Simulation summary

[optB86b-vdW on r²SCAN geometries] OsAl (Pm-3m, #221), Co impurity, rich limits from the elemental reference phases or the onset of spontaneous vacancy formation, neglecting secondary compound phases (remark: the same calculation in r2SCAN missed its lab check; this route is in doubt): equilibrium E_a for Os-vacancy-assisted diffusion from the ground-state site, Os-rich = 4.15 eV, equilibrium activation energy for diffusion by the Al vacancy mechanism, relative to its most stable site (Os-rich limit) = 6.83 eV, equilibrium activation energy for diffusion by the Os vacancy mechanism, relative to its most stable site (Al-rich limit) = 3.41 eV, equilibrium E_a for Al-vacancy-assisted diffusion from the ground-state site, Al-rich = 9.04 eV